Calculated properties

Q: What does r2SCAN + spin-orbit coupling give for electron carriers in Cu2B2SeS3 [C2, No. 5]?
A: The thermopower S with 1e+18 carriers/cm³ at 900 K is -605 μV/K, the thermopower S with 1e+19 carriers/cm³ at 900 K is -409 μV/K, the thermopower S with 1e+20 carriers/cm³ at 900 K is -230 μV/K and the thermopower S with 1e+21 carriers/cm³ at 900 K is -98 μV/K.